LaY4Al5 (P4/mmm), (110) surface, 10.2 Å film by hybrid DFT (HSE06) -> computed band gap 0.00 eV
ordered InP0.5As0.5 (Pca21) by DFT (r2SCAN) (remark: doubtful: the gap is so narrow that the bands may be crossed or inverted) -> computed band gap 0.05 eV
InZnRbAs2(1 0 0) surface (C2/m), 6.7 Å thick layer by hybrid DFT (HSE06) -> computed band gap 0.91 eV
CuZrLa(0 0 1) surface (Cmcm), 4.9 Å thick layer by hybrid DFT (HSE06) -> computed band gap 0.00 eV